Relaxed structures from a DFT study of these cases:
- a 2-atom Ag cluster on Mo(110), with half a layer of O in threefold hollows (2×1)
- a single Ag adatom on Mo(110), with half a layer of O in threefold hollows (2×1)
- a 3-atom Ag cluster on Mo(110), with half a layer of O in threefold hollows (2×1)
- a 4-atom Ag cluster on Mo(110), with half a layer of O in threefold hollows (2×1)
- a 5-atom Ag cluster on Mo(110), with half a layer of O in threefold hollows (2×1)
- a 6-atom Ag cluster on Mo(110), with half a layer of O in threefold hollows (2×1)

They can include metastable forms and reference structures, such as a clean host or a free molecule. Learned potentials proposed many of the starting structures, and made any amorphous part.

A slab (Ag6Mo64O8), relaxed in PBEsol with the first 32 atoms held:
78
Lattice="10.8912 0 0 -3.6304 10.2683 0 0 0 26.3" pbc="T T F"
Mo 0.908 1.284 2
Mo 3.63 1.284 2
Mo 6.353 1.284 2
Mo 9.076 1.284 2
Mo 0 3.851 2
Mo 2.723 3.851 2
Mo 5.446 3.851 2
Mo 8.168 3.851 2
Mo -0.908 6.418 2
Mo 1.815 6.418 2
Mo 4.538 6.418 2
Mo 7.261 6.418 2
Mo -1.815 8.985 2
Mo 0.908 8.985 2
Mo 3.63 8.985 2
Mo 6.353 8.985 2
Mo 0 0 4.223
Mo 2.723 0 4.223
Mo 5.446 0 4.223
Mo 8.168 0 4.223
Mo -0.908 2.567 4.223
Mo 1.815 2.567 4.223
Mo 4.538 2.567 4.223
Mo 7.261 2.567 4.223
Mo -1.815 5.134 4.223
Mo 0.908 5.134 4.223
Mo 3.63 5.134 4.223
Mo 6.353 5.134 4.223
Mo -2.723 7.701 4.223
Mo 0 7.701 4.223
Mo 2.723 7.701 4.223
Mo 5.446 7.701 4.223
Mo 0.907 1.29 6.417
Mo 3.629 1.304 6.427
Mo 9.052 1.293 6.398
Mo -0.006 3.857 6.42
Mo 2.711 3.878 6.419
Mo 8.147 3.865 6.397
Mo 1.803 6.432 6.421
Mo 4.536 6.431 6.443
Mo 7.24 6.438 6.407
Mo -1.826 8.987 6.442
Mo 0.89 8.994 6.404
Mo 3.624 9 6.437
Mo 6.335 9.007 6.414
Mo 6.344 1.292 6.472
Mo 5.434 3.867 6.468
Mo -0.921 6.423 6.459
Mo 5.343 0.082 8.642
Mo 10.76 0.091 8.586
Mo 1.776 2.55 8.592
Mo 9.859 2.671 8.551
Mo 6.35 5.107 8.639
Mo 3.537 5.217 8.65
Mo 8.959 5.23 8.582
Mo 2.612 7.844 8.572
Mo 8.08 7.785 8.607
Mo -0.897 10.221 8.618
Mo 7.268 2.539 8.661
Mo 4.428 2.697 8.663
Mo 0.882 5.095 8.66
Mo 0.016 7.667 8.664
Mo 5.428 7.666 8.651
Mo 4.511 10.241 8.667
O 1.361 0.889 9.713
O 6.754 0.911 9.818
O 0.372 3.444 9.771
O 5.934 3.5 9.812
O -0.558 6.021 9.783
O 5.013 6.04 9.809
O -1.375 8.587 9.791
O 4.036 8.598 9.802
Ag 3.903 1.093 10.948
Ag 9.591 1.207 10.948
Ag 2.137 6.286 10.851
Ag 6.808 8.882 10.901
Ag 2.921 3.64 11
Ag 1.343 1.577 12.04

A slab (Ag6Mo64O8), relaxed in RPBE with the first 32 atoms held:
78
Lattice="10.8912 0 0 -3.6304 10.2683 0 0 0 26.3" pbc="T T F"
Mo 0.908 1.284 2
Mo 3.63 1.284 2
Mo 6.353 1.284 2
Mo 9.076 1.284 2
Mo 0 3.851 2
Mo 2.723 3.851 2
Mo 5.446 3.851 2
Mo 8.168 3.851 2
Mo -0.908 6.418 2
Mo 1.815 6.418 2
Mo 4.538 6.418 2
Mo 7.261 6.418 2
Mo -1.815 8.985 2
Mo 0.908 8.985 2
Mo 3.63 8.985 2
Mo 6.353 8.985 2
Mo 0 0 4.223
Mo 2.723 0 4.223
Mo 5.446 0 4.223
Mo 8.168 0 4.223
Mo -0.908 2.567 4.223
Mo 1.815 2.567 4.223
Mo 4.538 2.567 4.223
Mo 7.261 2.567 4.223
Mo -1.815 5.134 4.223
Mo 0.908 5.134 4.223
Mo 3.63 5.134 4.223
Mo 6.353 5.134 4.223
Mo -2.723 7.701 4.223
Mo 0 7.701 4.223
Mo 2.723 7.701 4.223
Mo 5.446 7.701 4.223
Mo 0.9 1.292 6.534
Mo 3.612 1.293 6.466
Mo 6.346 1.283 6.506
Mo 9.062 1.307 6.489
Mo 0 3.857 6.528
Mo 2.706 3.871 6.468
Mo 5.45 3.863 6.506
Mo 8.155 3.87 6.47
Mo -0.904 6.427 6.501
Mo 1.794 6.436 6.469
Mo 4.527 6.423 6.532
Mo 7.244 6.432 6.464
Mo -1.83 8.988 6.52
Mo 0.89 9.004 6.479
Mo 3.616 8.991 6.512
Mo 6.33 9 6.468
Mo 5.307 0.09 8.744
Mo 7.237 2.554 8.743
Mo 4.417 2.66 8.688
Mo 3.518 5.227 8.715
Mo 8.969 5.231 8.714
Mo 2.61 7.787 8.73
Mo 8.043 7.785 8.689
Mo 10.763 0.09 8.752
Mo 1.828 2.542 8.784
Mo 9.878 2.673 8.767
Mo 0.91 5.11 8.769
Mo 6.359 5.114 8.781
Mo -0.015 7.662 8.781
Mo 5.443 7.674 8.767
Mo -0.943 10.233 8.773
Mo 4.532 10.24 8.758
O 6.798 0.928 9.917
O 5.811 3.484 9.929
O 4.935 6.047 9.937
O -1.467 8.579 9.934
O 4.054 8.592 9.947
O 1.3 0.898 9.966
O 0.488 3.504 9.966
O -0.49 6.035 9.956
Ag 9.37 1.018 11.21
Ag 3.941 1.19 11.194
Ag 8.447 3.708 11.173
Ag 1.31 8.822 11.216
Ag 6.244 0.588 12.704
Ag 8.375 2.166 13.551

A slab (Ag6Mo64O8), relaxed in PBEsol with the first 32 atoms held:
78
Lattice="10.8912 0 0 -3.6304 10.2683 0 0 0 26.3" pbc="T T F"
Mo 0.908 1.284 2
Mo 3.63 1.284 2
Mo 6.353 1.284 2
Mo 9.076 1.284 2
Mo 0 3.851 2
Mo 2.723 3.851 2
Mo 5.446 3.851 2
Mo 8.168 3.851 2
Mo -0.908 6.418 2
Mo 1.815 6.418 2
Mo 4.538 6.418 2
Mo 7.261 6.418 2
Mo -1.815 8.985 2
Mo 0.908 8.985 2
Mo 3.63 8.985 2
Mo 6.353 8.985 2
Mo 0 0 4.223
Mo 2.723 0 4.223
Mo 5.446 0 4.223
Mo 8.168 0 4.223
Mo -0.908 2.567 4.223
Mo 1.815 2.567 4.223
Mo 4.538 2.567 4.223
Mo 7.261 2.567 4.223
Mo -1.815 5.134 4.223
Mo 0.908 5.134 4.223
Mo 3.63 5.134 4.223
Mo 6.353 5.134 4.223
Mo -2.723 7.701 4.223
Mo 0 7.701 4.223
Mo 2.723 7.701 4.223
Mo 5.446 7.701 4.223
Mo 3.611 1.295 6.406
Mo 6.345 1.285 6.427
Mo 9.066 1.306 6.424
Mo 2.707 3.872 6.41
Mo 5.447 3.869 6.436
Mo 8.157 3.875 6.407
Mo -0.905 6.431 6.431
Mo 1.795 6.435 6.412
Mo 7.245 6.433 6.407
Mo 0.89 9.004 6.418
Mo 3.611 8.99 6.441
Mo 6.334 8.999 6.407
Mo 0.898 1.294 6.47
Mo -0.001 3.861 6.458
Mo 4.525 6.426 6.465
Mo -1.833 8.989 6.452
Mo 5.31 0.095 8.608
Mo 10.768 0.095 8.64
Mo 7.227 2.558 8.594
Mo 4.426 2.673 8.569
Mo 9.893 2.686 8.635
Mo 0.908 5.107 8.648
Mo 3.526 5.229 8.604
Mo 8.98 5.243 8.595
Mo 5.446 7.672 8.644
Mo 2.622 7.781 8.614
Mo 8.05 7.791 8.577
Mo -0.952 10.227 8.648
Mo 4.529 10.228 8.623
Mo 1.83 2.54 8.673
Mo 6.365 5.119 8.66
Mo -0.021 7.657 8.653
O 6.818 0.928 9.742
O 1.304 0.894 9.815
O 0.479 3.498 9.81
O 5.831 3.484 9.769
O -0.481 6.031 9.801
O 4.944 6.044 9.78
O -1.45 8.577 9.783
O 4.06 8.587 9.79
Ag 9.322 1.065 10.927
Ag 3.953 1.165 10.902
Ag 8.418 3.687 10.886
Ag 1.291 8.851 10.923
Ag 6.37 0.61 12.081
Ag 8.255 2.164 13.136
